{"formula": "SnGa2Ag4Sr2Si", "sg": "C2, no. 5", "xc": "optPBE-vdW", "density of states within about 0.4 eV of the Fermi level [states/eV per atom]": 0.414}
{"formula": "Ag2ZnPbS2Te2", "sg": "Fmm2", "xc": "DFT (LDA)", "density of states within about 0.2 eV of the Fermi level [states/eV per atom]": 0.378}
{"formula": "CdMg2S2Se", "sg": "R3m", "xc": "DFT-PBEsol", "remark": "without LO-TO splitting", "top optical phonon [cm-1]": 336}
{"formula": "PZT 50/50 (Pb2ZrTiO6)", "sg": "Cm, no. 8", "case": "(010) biaxial strain, ε = -1.5%", "xc": "HISS", "remark": "without LO-TO splitting", "top optical phonon [cm-1]": 784}